Mo(110) slab with a p(2×1) array of O adatoms in threefold-coordinated hollows (½ monolayer), C atom (in C12H10Co2O6; bonded to O, C and 2 Co) of reacted dicobalt hexacarbonyl tert-butylacetylene (rearranged), surface coverage 0.55 nm⁻² by PBEsol ΔSCF on r2SCAN+rVV10 geometries (remark: not checked against measurements; other products may be lower) => core-level C 1s binding-energy shift (relative to C bonded to O and Co in gaseous CCTBA, a mean over 6 such atoms, after adding the adsorbate-free surface's work function) -2.61 eV
bare (100)-oriented germanium surface with asymmetric dimers in a primitive (2×2) pattern, C atom (bonded to H, 2 C and Hf; one of 5 alike) of intact adsorbed HfCp(NMe2)3, surface coverage 0.78 nm⁻² by r2SCAN ΔSCF on r2SCAN+rVV10 geometries (remark: not checked against measurements; partly dissociated, with a bond stretched by over 18%; less sure, as electrons probably drifted into a level that the hole pulls down) => core-level C 1s binding-energy shift (relative to C bonded to H, 2 C and Hf in gaseous HfCp(NMe2)3) 0.21 eV, final-state (screening) part of the C 1s shift (relative to C bonded to H, 2 C and Hf in gaseous HfCp(NMe2)3) -1.49 eV
amorphous Al2O3 with a surface OH density of 7.2 nm⁻², C atom (in C12H31MoN4; bonded to 3 H and N; C-N 1.46 Å; one of 3 alike) of reacted Mo(NtBu)2(NMe2)2 (turned into C12H31MoN4 (with H from the slab, on O)), surface coverage 0.45 nm⁻² by HSE06 ΔSCF on r2SCAN+rVV10 geometries (remark: not checked against measurements; one small patch, and a learned potential made the glass; the surface is metastable, as it has a lower form; other products may be lower) => core-level C 1s binding-energy shift (relative to C bonded to 3 H and N in gaseous Mo(NtBu)2(NMe2)2) -0.15 eV
α-cristobalite SiO2(101) with 4.9 single silanols per nm², C atom (in C6H16HfN2O; bonded to 2 H, N and C; one of 2 alike) of the adsorbed product of the step O-Hf(NEtMe)3* + O → O-HfO(NEtMe)2* + NEtMe (earlier: Hf(NEtMe)4 binds at O-H and loses NEtMe as HNEtMe), coverage 0.61 per nm² by HSE06 ΔSCF on r2SCAN+rVV10 geometries (remark: not checked against measurements; the product may have lower forms) => core-level C 1s binding-energy shift (relative to C bonded to 2 H, N and C in gaseous Hf(NEtMe)4) 0.53 eV
SiO2 layer on the 4H-SiC(11-20) surface, C atom (bonded to 1 C at 1.56 Å and 3 Si at 1.92 to 1.95 Å; 1.7 Å from the defect's centre; 2.4 Å into the 4H-SiC from the interface) at a Si vacancy (charge +1; spin moment 1 μB; 3.8 Å into the 4H-SiC from the interface) in a stack by HSE06 ΔSCF (remark: atoms' shifts narrowly missed their lab check; one small model of the interface; the mean of any spin-split line; atoms move off their sites) => core-level C 1s binding-energy shift (relative to the same atom without the defect) 1.08 eV
bare (0001)-oriented β-Si3N4 surface, C atom (in C12H9Co2O6; bonded to C and 2 Co, and to Si of the surface) of reacted dicobalt hexacarbonyl tert-butylacetylene (split into C12H9Co2O6 (on N and Si) and H (on N)), surface coverage 0.67 nm⁻² by r2SCAN ΔSCF on r2SCAN+rVV10 geometries (remark: not checked against measurements; the surface is metastable, as it has a lower form; other products may be lower) => core-level C 1s binding-energy shift (relative to C bonded to H, C and 2 Co in gaseous CCTBA) -1.35 eV, initial-state part of the C 1s shift (relative to C bonded to H, C and 2 Co in gaseous CCTBA) -0.25 eV, final-state (screening) part of the C 1s shift (relative to C bonded to H, C and 2 Co in gaseous CCTBA) -1.10 eV
fluorinated m-HfO2(001) with 7.6 bridging F/nm², C atom (in C4F5; bonded to 2 F and C; one of 2 alike) of reacted hexafluorobutadiene (split into C4F5 (on Hf and O) and F (on Hf)), surface coverage 0.95 nm⁻² by HSE06 ΔSCF on r2SCAN+rVV10 geometries (remark: not checked against measurements; one of several forms of this termination; the surface is metastable, as it has a lower form; other products may be lower) => core-level C 1s binding-energy shift (relative to C bonded to 2 F and C in gaseous C4F6) -0.92 eV
(0001) face of wurtzite-structure ZnO after hydroxylation, carrying 5.6 OH bridges per nm², C atom (in C2H7InNO; bonded to 3 H and N; one of 2 alike) of the adsorbed product of the step O-In(NMe2)2* + H2O → O-In(NMe2)(OH)* + HNMe2 (earlier: In(NMe2)3 monomer binds at O-H and loses NMe2 as HNMe2), surface coverage 0.92 nm⁻² by HSE06 ΔSCF on r2SCAN+rVV10 geometries (remark: not checked against measurements; the slab has an unscreened polarization field; the product may have lower forms) => core-level C 1s binding-energy shift (relative to C bonded to 3 H and N in gaseous In(NMe2)3) -2.09 eV
O-precovered Ru(0001) (0.25 ML, hcp sites, 2×2), C atom (bonded to 3 F, and to Ru of the surface) of intact adsorbed CF3, surface coverage 0.99 nm⁻² by PBEsol ΔSCF on r2SCAN+rVV10 geometries (remark: not checked against measurements) => core-level C 1s binding-energy shift (relative to C bonded to 4 H in gaseous CH4, after adding the adsorbate-free surface's work function) 3.43 eV
clean Ir(111), C atom (bonded to H, 2 C and Co, and to Ir of the surface) of intact adsorbed CoCp2, surface coverage 0.98 nm⁻² by r2SCAN ΔSCF on r2SCAN+rVV10 geometries (remark: not checked against measurements; partly dissociated, with a bond stretched by over 18%; may be in another magnetic state) => core-level C 1s binding-energy shift (relative to C bonded to 4 H in gaseous CH4, after adding the adsorbate-free surface's work function) -1.17 eV, initial-state part of the C 1s shift (relative to C bonded to 4 H in gaseous CH4, after adding the adsorbate-free surface's work function) 2.98 eV, final-state (screening) part of the C 1s shift (relative to C bonded to 4 H in gaseous CH4, after adding the adsorbate-free surface's work function) -4.15 eV
clean Cu(111), C atom (in C4H10AlO; bonded to H, O and 2 C) of the adsorbed product of the step AlMe2(OiPr) → AlMe(OiPr)* + Me*, surface coverage 1.14 nm⁻² by r2SCAN ΔSCF on r2SCAN+rVV10 geometries (remark: not checked against measurements; the product may have lower forms) => core-level C 1s binding-energy shift (relative to C bonded to H, O and 2 C in gaseous AlMe2(OiPr), after adding the adsorbate-free surface's work function) -0.66 eV, initial-state part of the C 1s shift (relative to C bonded to H, O and 2 C in gaseous AlMe2(OiPr), after adding the adsorbate-free surface's work function) 1.21 eV, final-state (screening) part of the C 1s shift (relative to C bonded to H, O and 2 C in gaseous AlMe2(OiPr), after adding the adsorbate-free surface's work function) -1.87 eV
AlN(10-10), with one F on each top Al and one H on each top N, C atom (bonded to 3 H and N; one of 8 alike) of intact adsorbed Hf(NMe2)4, coverage 1.08 per nm² by r2SCAN ΔSCF on r2SCAN+rVV10 geometries (remark: not checked against measurements) => core-level C 1s binding-energy shift (relative to C bonded to 3 H and N in gaseous Hf(NMe2)4, a mean over 8 such atoms) 0.45 eV, initial-state part of the C 1s shift (relative to C bonded to 3 H and N in gaseous Hf(NMe2)4, a mean over 8 such atoms) 1.27 eV, final-state (screening) part of the C 1s shift (relative to C bonded to 3 H and N in gaseous Hf(NMe2)4, a mean over 8 such atoms) -0.82 eV